First-principles data

Within DFT-r2SCAN, arsenic incorporated on the selenium sublattice (site 2 of 3) in a sheet of PtSSe (substituted fraction x = 1/9) is found to have a substitution energy E_sub of 1.2 eV.

Within TM, O substituting for N (site 1 of 6) in Sn2GeSi3N8 [Cm] (1 in 16) (remark: doubtful: it includes the strain energy of another functional's geometry) is found to have a substitution energy E_sub of -1.5 eV.

Rhenium incorporated on the ruthenium sublattice in LiLa2RuO6 [C2/m, no. 12] (substituted fraction x = 1/4) was studied in AM05 (remark: not the ground state; doubtful: it includes the strain energy of another functional's geometry), where its substitution energy E_sub equals -2.1 eV.

Indium incorporated on the zinc sublattice in Cd3ZnS4 [R3m, no. 160] (substituted fraction x = 1/4) was studied in DFT-r2SCAN (remark: doubtful), where its substitution energy E_sub equals 1.2 eV.